Simulation summary

Calculations on SnBeLi₂Se₄ in I-4 (at p = 0.5 GPa) with DFT (PBEsol) yield a directionally averaged hole effective mass (harmonic mean) of 0.500 m_0.